Computed values

- monoclinic ferric niobate in C2/m: r2SCAN+U density 4.60 g/cm³, energy above competing phases -17 meV/atom
- orthorhombic ZnNiMnO4 in Imma: r2SCAN+U density 5.67 g/cm³, energy above competing phases 20 meV/atom
- Ac2Th2O7 in Fd-3m, no spin: r2SCAN density 8.78 g/cm³, cohesive energy 7.39 eV/atom
- tetragonal Pd3Be2I in I4/mmm: r2SCAN density 7.64 g/cm³, energy above competing phases 49 meV/atom, cohesive energy 4.02 eV/atom, states at Fermi level 0.18 per eV per atom